Computed values

[SOGGA11] Ba2CoZnSe6 (#225): net moment = 0.13 μB per atom
[rVV10] NbCo2 (P63/mmc), +0.8% biaxial strain in the (0001) plane: net moment = 0.23 μB per atom